According to Stillinger-Weber (force field), HgZnSTe (P3m1, trigonal) (at 1.5 GPa) has a lowest optical phonon at the zone centre (negative if imaginary) of 65.78 cm⁻¹.
At the PBE level, hexagonal diamond Sn (P6$_{3}$/mmc, hexagonal) shows a lowest optical phonon at the zone centre (negative if imaginary) of 29.83 cm⁻¹.